Simulation summary

Q: What does HISS give for Ga_As near the Al2O3/In0.5Ga0.5As(001) heterointerface on the cation-terminated face (2.6 Å from interface 1 toward the In0.5Ga0.5As bulk, top cation-terminated (001) In0.5Ga0.5As/Al2O3 boundary, bonds to 2 Ga + 2 In) (remark: one site in one model; includes a wider rearrangement of the stack; not converged with the cell's size; its depth differs with its charge; the same calculation in HSE06 missed its lab check)?
A: The transition level above valence band of In0.5Ga0.5As (+2/0) is 0.28 eV.

Q: What does HISS give for Ga replacing As near the interface between pseudomorphic In0.5Ga0.5As and the InP(001) substrate (6.7 Å deep in In0.5Ga0.5As from interface 1, site coordinated by 2 Ga and 2 In) (remark: one site in one model; the same calculation in HSE06 missed its lab check)?
A: The transition level above valence band of In0.5Ga0.5As (0/-1) is 0.54 eV.